Simulation summary

Formula; Case; Theory; Remark; Result
HfO2/SiO2 on Si0.5Ge0.5(001) strained to Si; "O atom (bonded to 1 Si at 1.71 Å and 3 Hf at 2.26 to 2.33 Å; 2.0 Å into the amorphous HfO2 from the SiO2/HfO2 interface nearest the channel's upper face) in a stack"; HSE06; "one small model of the interface; the alloy is an ordered stand-in"; intrinsic-atomic-orbital (IAO) charge of O (ground state) -0.85 e
Ru substituting for Al at the Σ3 (112)[1-10] symmetric tilt grain boundary in L1_2 Al3Sc; Al substitutional site, 0.9 Å off the boundary plane, 1 solute/1.64 nm²; r²SCAN; not checked against measurements; segregation energy from a substitutional site in bulk Al3Sc (negative if bound) 0.21 eV